Ag (111) grown on Li2PdO2 (011)
functional: r2SCAN+rVV10
shortest film–substrate distance: 2.62 Å
interfacial dipole energy: 1.80 eV

ThGe (100) grown on CdCN2 (01-12)
functional: r2SCAN+rVV10
shortest film–substrate distance: 2.29 Å
interfacial dipole energy: -0.0581 eV

ScAlO3 (100) grown on SiO2 (100) (P41212)
functional: r2SCAN+rVV10
shortest film–substrate distance: 1.61 Å

BaTe3 (100) grown on Si (111)
functional: r2SCAN+rVV10
shortest film–substrate distance: 2.50 Å